Simulation summary

Compound; Symmetry; Theory; Cell volume per atom [A^3/atom]
ScGaAlN3; I4mm; PET-OMAD-S (machine-learned potential); 9.7
SrLaAgAl; F-43m, #216; vdW-DF-cx; 28.0